Computed values

* Ru3Sc4Sn (R-3m): r2SCAN meta-GGA elastic stiffness C11 197 GPa, elastic stiffness C12 112 GPa, elastic stiffness C13 89.7 GPa, elastic stiffness C33 209 GPa, elastic stiffness C44 57.9 GPa, elastic stiffness C14 -11.4 GPa
* AsBiSr2Zn (P2_1/m): r2SCAN+rVV10 elastic stiffness C46 -1.3 GPa
* BaCuLaSeTe2 (Cmcm): r2SCAN+rVV10 elastic stiffness C44 23.6 GPa, elastic stiffness C55 25.2 GPa, elastic stiffness C66 33.9 GPa
* GeMnO (P1): r2SCAN meta-GGA elastic stiffness C44 33.0 GPa, elastic stiffness C55 30.2 GPa, elastic stiffness C66 26.0 GPa, elastic stiffness C14 6.6 GPa, elastic stiffness C15 -1.2 GPa, elastic stiffness C16 -0.8 GPa
* Hf2ZrGa (P4/mmm): r2SCAN meta-GGA elastic stiffness C11 167 GPa, elastic stiffness C12 86.4 GPa, elastic stiffness C13 81.4 GPa, elastic stiffness C33 165 GPa, elastic stiffness C44 78.0 GPa, elastic stiffness C66 90.6 GPa
* CaMgO6Si2 (C2/c): r2SCAN meta-GGA elastic stiffness C11 158 GPa, elastic stiffness C12 75.6 GPa, elastic stiffness C13 58.8 GPa, elastic stiffness C22 100 GPa, elastic stiffness C23 30.2 GPa, elastic stiffness C33 171 GPa
* Y3RhIrPtZn3 (P-6): r2SCAN meta-GGA elastic stiffness C11 150 GPa, elastic stiffness C12 85.8 GPa, elastic stiffness C13 101 GPa, elastic stiffness C33 141 GPa, elastic stiffness C44 50.9 GPa
* GaMnPdRh (I-4m2): r2SCAN meta-GGA elastic stiffness C11 256 GPa, elastic stiffness C12 117 GPa, elastic stiffness C13 157 GPa, elastic stiffness C33 227 GPa, elastic stiffness C44 101 GPa, elastic stiffness C66 85.3 GPa